Simulation summary

We ran r2SCAN+U+rVV10 on Mn3 O12 Si4 (space group P4/nbm, no. 125) and found that its volume is 10 Å^3/atom.
We ran r2SCAN+rVV10 on As2 Cu1 Mn2 Rb1 (space group I4/mmm, no. 139) and found that its E_form is -0.4 eV atom⁻¹.
When D019 GdAl₃ is calculated with r2SCAN, the volume is 20 Å^3/atom.
We ran a test of r2SCAN+U's magnetic order (no splitting calculated) on O'3-sodium manganese dioxide and found that its average altermagnetic splitting ⟨ΔE⟩ from HSE06 is 0.000 eV.
We ran r2SCAN on CeCoNiAl (space group P63mc) and found that its E_form is -0.3 eV atom⁻¹.
We ran r2SCAN+rVV10 on Cl9 Fe2 Ga5 (space group I4mm, no. 107) and found that its magnetization M is 0.0 μB/atom.
We ran r2SCAN on copper(III) fluoride (CuF₃) (space group R-3c, no. 167) and found that its volume is 11 Å^3/atom.
When Sc2CF2 (space group R-3m) is calculated with r2SCAN+rVV10, the modulus of rigidity is 40.9 GPa and the tensile modulus is 101 GPa.
When cadmium cyanamide (CdCN₂) (space group P6₃/mmc, no. 194) is calculated with r2SCAN+rVV10, the E_form is 0.0 eV atom⁻¹.
We ran PBEsol, quasi-harmonic to first order on B5 Be1 Gd1 Ta2 (space group P6₃/mmc, no. 194) and found that its αL (directional mean, 300 K, PBEsol) is 5.5 ppm/°C, its mean linear CTE (300–1000 K, PBEsol) is 7.1 ppm/°C and its Grüneisen γ (PBEsol, 300 K) is 1.41.
When sodium cobalt oxide (NaCoO₂) (space group Pna2₁, no. 33) is calculated with r2SCAN, the magnetization M is 0.0 μB/atom.
We ran HSE06 on KP5 (space group Imm2) and found that its computed band gap is 2.0 eV.
We ran r2SCAN+rVV10 on CaPb4Se5 (space group I4/m) and found that its density is 7.37 g/cm3, its decomposition energy ΔEd (compound minus competing phases) is 9 meV/atom and its cohesive energy Ec is 3.79 eV atom⁻¹.
When double perovskite Ba₂CoWO₆ is calculated with r2SCAN, the density is 7.66 g/cm3 and the cohesive energy Ec is 6.00 eV atom⁻¹.
When Ce1 O4 Sc1 Sr1 (space group Cmc2₁, no. 36) is calculated with r2SCAN+U, the density is 5.47 g/cm3 and the decomposition energy ΔEd (compound minus competing phases) is 35 meV/atom.
We ran r2SCAN on Al1 Sc3 (space group P6₃/mmc, no. 194) and found that its maximum atomic magnetic moment μ_max is 0.38 μB, its saturation magnetisation μ_0M_s is 0.22 T, its absolute value of the spin polarization at EF is 51 % and its energy gain of the FM state over the most stable alternative spin configuration is 7 meV per magnetic atom.
We ran r2SCAN on F5 Fe1 Sn1 (space group I4, no. 79) and found that its magnetization M is 0.0 μB/atom.
When As2 Hg1 Na4 (space group I2₁2₁2₁, no. 24) is calculated with r2SCAN+rVV10, the density is 4.59 g/cm3, the decomposition energy ΔEd (compound minus competing phases) is 58 meV/atom, the cohesive energy Ec is 2.07 eV atom⁻¹ and the density of states at the Fermi level is 0.00 per eV per atom.
When Cr1 F9 Ti2 (space group C2, no. 5) is calculated with r2SCAN+U+rVV10, the computed band gap is 1.4 eV.
When As1 Br2 Cl5 (space group P2₁, no. 4) is calculated with r2SCAN+D4, the density is 2.58 g/cm3.
When Lu1 Rh1 Sn1 (space group P-62m, no. 189) is calculated with r2SCAN, the E_form is -0.9 eV atom⁻¹.
When Cr1 O8 Sb1 V2 (space group C2/m, no. 12) (element: V) is calculated with PBEsol+U+V (U and V by linear response), the PBEsol+U+V max. site moment is 2.49 μB.
We ran r2SCAN+rVV10 on As1 La2 Li2 Sb3 (space group P4mm, no. 99) and found that its density is 6.04 g/cm3, its decomposition energy ΔEd (compound minus competing phases) is 8 meV/atom, its cohesive energy Ec is 4.00 eV atom⁻¹ and its density of states at the Fermi level is 0.16 per eV per atom.
We ran r2SCAN on Au3 Cu1 Mn5 (space group C2, no. 5) and found that its volume is 15 Å^3/atom.
When Hf1 K4 S4 (space group P-43m, no. 215) is calculated with HSEsol, the computed lowest direct bandgap is 3.60 eV, the density is 2.69 g/cm3 and the decomposition energy ΔEd (compound minus competing phases) is 269 meV/atom.
When barium thorate (BaThO₃) (space group Imma, no. 74) is calculated with HSE06, the computed lowest direct bandgap is 5.12 eV, the density is 7.61 g/cm3 and the decomposition energy ΔEd (compound minus competing phases) is 17 meV/atom. Experimentally, BaThO3 (phase not stated) has a density of 7.66 g/cm³.
We ran r2SCAN+U on Fe4 Mo1 O12 Ra3 (space group C2, no. 5) and found that its magnetization M is 0.0 μB/atom.
When double perovskite NaPr₂IrO₆ is calculated with a test of r2SCAN's magnetic order (no splitting calculated), the average altermagnetic splitting ⟨ΔE⟩ from HSE06 is 0.000 eV.
We ran HSE06 on Li1 O3 Y1 Zn1 (space group P3m1, no. 156) and found that its magnetization M is 0.0 μB/atom.
We ran r2SCAN+rVV10 on Rb3NbS4 (space group I-43m) and found that its magnetization M is 0.0 μB/atom.
When sodium metaborate (NaBO₂) (space group P2₁/c, no. 14) is calculated with r2SCAN, the computed band gap is 5.7 eV.
When Na1 Nd1 O4 V1 (space group P-42₁m, no. 113) is calculated with r2SCAN+U, the density is 5.36 g/cm3.